Computed values

Crystal & Case & Theory & Remark & Result \\
\hline
hexagonal La2O3 & Ge substituting for La, total spin moment of 1 μB in the -2 charge state and 0 μB in the -3 charge state & HISS & one charge is never the lowest (negative U); it has rearranged away from the named sites; the host also self-traps holes; such values missed their lab check & emission width at 0 K (hole capture at charge -3) 0.42 eV \\
β-Si3N4 & defect pair of Hf substituting for Si and interstitial O, net charge -2 e & r2SCAN & such values missed their lab check & initial-state N 1s binding-energy shift from the perfect crystal (one atom 2.1 Å from the defect's centre) -1.77 eV; initial-state N 1s binding-energy shift from the perfect crystal (mean over 2 atoms 2.3 Å from the defect's centre) -1.67 eV; initial-state Si 2p binding-energy shift from the perfect crystal (one atom 2.4 Å from the defect's centre) -1.20 eV; initial-state N 1s binding-energy shift from the perfect crystal (one atom 2.6 Å from the defect's centre) -0.52 eV; initial-state Si 2p binding-energy shift from the perfect crystal (mean over 2 atoms 2.8 Å from the defect's centre) -1.04 eV; initial-state Si 2p binding-energy shift from the perfect crystal (mean over 2 atoms 3.0 Å from the defect's centre) -0.88 eV \\
WCl5 adsorbed on the fluorinated m-ZrO2(-111) surface with a surface F density of 18.0 nm⁻² & adsorbed without dissociation, 0.75/nm² & r²SCAN+rVV10 & the surface is metastable, as it has a lower form; a bond of the surface opens & deformation energy of the surface 1.25 eV; deformation energy of the adsorbate 0.76 eV; interaction energy of the deformed adsorbate and surface -3.04 eV; nonlocal dispersion term of the adsorption energy -0.59 eV; zero-point energy change on adsorption 0.03 eV; highest harmonic wavenumber of the adsorbate 482 cm-1 \\
reaction MoO2(acac)2* → MoO2(CH3C(O)CC(CH3)O)(acac)* + H* on Mo(110) precovered with 9.1 O per nm² & 1.75 nm² cell, acac: acetylacetonate & rev-vdW-DF2 & the barrier may be too high, as the path starts above the reactants' lowest state & C-H distance in the transition state (breaking bond) 1.66 Å; magnitude of the transition state's imaginary frequency (rigid slab) 1057 cm-1; net Bader charge on the adsorbate in the transition state -2.24 e; zero-point correction to the forward barrier -0.17 eV \\